DFT results

r2SCAN run on NiLa2P2 (No. 139), (100) plane strained biaxially by -1.5% finished: DOS within ~0.2 eV of EF = 0.261 states/eV per atom, strain energy Es = 4.558 meV atom⁻¹, ⟨σ∥⟩ (tension positive) = -1.984 GPa
WC run on RhPt5 (No. 189) (remark: doubtful) finished: DOS within ~0.2 eV of EF = 1.993 states/eV per atom
PBEsol run on Ru3CuNi2Pt2 (No. 69), (001) plane strained biaxially by +2% finished: DOS within ~0.2 eV of EF = 1.596 states/eV per atom, strain energy Es = 10.09 meV atom⁻¹, ⟨σ∥⟩ (tension positive) = 6.059 GPa
PBEsol+SOC run on MoTi (No. 227) finished: DOS within ~0.2 eV of EF = 1.541 states/eV per atom, average Fermi velocity = 3.908 10⁵ m/s
PBEsol run on MoCr7 (I4/mmm), -1% biaxial strain in the (001) plane finished: DOS within ~0.2 eV of EF = 0.719 states/eV per atom, strain energy Es = 4.316 meV atom⁻¹, ⟨σ∥⟩ (tension positive) = -5.873 GPa
r2SCAN run on PdV2 (No. 129), at a pressure of 6 GPa finished: DOS within ~0.2 eV of EF = 0.838 states/eV per atom
PBEsol run on W2CSi (No. 25) finished: DOS within ~0.2 eV of EF = 0.495 states/eV per atom, average Fermi velocity = 3.428 10⁵ m/s, shear modulus (VRH average) = 96.36 GPa, E_Hill = 257.4 GPa, direction-averaged Drude plasma frequency = 3.830 eV, bulk resistivity × MFP, directional mean = 14.11 10⁻¹⁶ Ω m²
HSE06 run on Ta5Mo (P-3m1) finished: DOS within ~0.2 eV of EF = 0.802 states/eV per atom, shear modulus (VRH average) = 71.42 GPa, E_Hill = 192.8 GPa, elastic constant C11 = 303.2 GPa, elastic constant C12 = 179.3 GPa, elastic constant C13 = 164.4 GPa
LDA run on Al5N2P2As (R3m) finished: DOS within ~0.2 eV of EF = 0.058 states/eV per atom
rVV10 run on LuAg2 (I4/mmm) finished: DOS within ~0.2 eV of EF = 0.367 states/eV per atom, average Fermi velocity = 6.557 10⁵ m/s
HSE06 run on BaPd2Sn2 (C2/m), +0.8% uniaxial strain along [100] finished: DOS within ~0.2 eV of EF = 0.452 states/eV per atom, strain energy Es = 0.353 meV atom⁻¹, σ (uniaxial, tension positive) = 0.428 GPa
AM05 run on PtCo2Pd (P4mm) finished: DOS within ~0.2 eV of EF = 0.987 states/eV per atom, average Fermi velocity = 3.704 10⁵ m/s, DOS spin polarization near EF = -54.49 %, maximum local spin moment = 1.816 Bohr magnetons
SCAN run on InCuNi2 (No. 139) finished: DOS within ~0.2 eV of EF = 0.358 states/eV per atom, average Fermi velocity = 6.761 10⁵ m/s
TM run on In2BiSbTe6 (No. 6), (001) plane strained biaxially by -3% finished: DOS within ~0.2 eV of EF = 0.080 states/eV per atom
HSE06 run on InAuCu2 (No. 123) finished: DOS within ~0.2 eV of EF = 0.218 states/eV per atom, average Fermi velocity = 13.18 10⁵ m/s
rVV10 run on hexagonal Sb2Te (P-3m1), +0.8% uniaxial strain along [1-100] finished: DOS within ~0.2 eV of EF = 0.059 states/eV per atom, strain energy Es = 0.315 meV atom⁻¹, σ (uniaxial, tension positive) = 0.386 GPa
HSE06 run on CuRuMo2 (No. 225) finished: DOS within ~0.2 eV of EF = 0.837 states/eV per atom, average Fermi velocity = 4.148 10⁵ m/s
HSE06 run on Sn2Ni (No. 225) (remark: doubtful) finished: DOS within ~0.2 eV of EF = 0.308 states/eV per atom, average Fermi velocity = 10.68 10⁵ m/s
PBEsol+SOC run on Zr2MoAu (Fm-3m), on the lattice of Ti2MoAu finished: DOS within ~0.2 eV of EF = 0.684 states/eV per atom, average Fermi velocity = 4.338 10⁵ m/s
WC run on ordered Si0.5Ge0.25Sn0.25 (No. 160), at a pressure of 4 GPa finished: DOS within ~0.2 eV of EF = 0.103 states/eV per atom
BLYP run on Sc4C2SbAs (No. 187) finished: DOS within ~0.2 eV of EF = 0.334 states/eV per atom
r2SCAN run on ZnPdLa2As2O2 (No. 115), -0.8% [100] uniaxial strain finished: DOS within ~0.2 eV of EF = 0.444 states/eV per atom
HSE06 run on ZrAl2 (zirconium dialuminide) (No. 191), -1.5% [1-100] uniaxial strain finished: DOS within ~0.2 eV of EF = 0.292 states/eV per atom, average Fermi velocity = 8.160 10⁵ m/s, strain energy Es = 2.282 meV atom⁻¹, σ (uniaxial, tension positive) = -2.705 GPa
GFN1-xTB (tight binding) run on Si5C3Ge2 (No. 119), (001) plane strained biaxially by -1.6% finished: DOS within ~0.2 eV of EF = 0.074 states/eV per atom, strain energy Es = 6.297 meV atom⁻¹, ⟨σ∥⟩ (tension positive) = -3.858 GPa
AM05 run on NiAs-type scandium monotelluride (No. 194) finished: DOS within ~0.2 eV of EF = 0.843 states/eV per atom
PBEsol run on TiCo2Si (Fm-3m) finished: DOS within ~0.2 eV of EF = 0.456 states/eV per atom, average Fermi velocity = 2.469 10⁵ m/s, DOS spin polarization near EF = 18.08 %, maximum local spin moment = 0.987 Bohr magnetons
LDA run on ordered In0.25Ga0.75As0.25Sb0.75 (No. 8) finished: DOS within ~0.2 eV of EF = 0.384 states/eV per atom
revTPSS run on Al3PdMg3Ge2 (No. 189) finished: DOS within ~0.2 eV of EF = 0.188 states/eV per atom
r2SCAN run on Cu6AlRh (No. 123) (remark: doubtful) finished: DOS within ~0.2 eV of EF = 0.260 states/eV per atom
MS2 run on AlZnCuBa (No. 160) finished: DOS within ~0.2 eV of EF = 0.605 states/eV per atom, average Fermi velocity = 4.545 10⁵ m/s
HSE06 run on CuAl5 (Pmmm) finished: DOS within ~0.2 eV of EF = 0.277 states/eV per atom
PBEsol+SOC run on CoBa2O3 (No. 71) finished: DOS within ~0.2 eV of EF = 0.768 states/eV per atom, largest magnitude of the atomic orbital moment μL = 0.187 Bohr magnetons